DFT results

GeSi₃O₈ (101̄0) surface (space group No. 154), terminated by half a plane of Si over 2 O, from the bulk band edges by r²SCAN -> electron affinity 2.54 eV
jadeite (AlNaSi₂O₆) (space group No. 15), (111̄) face, terminated by NaO over SiO, from the bulk band edges by HSE06 -> electron affinity 1.01 eV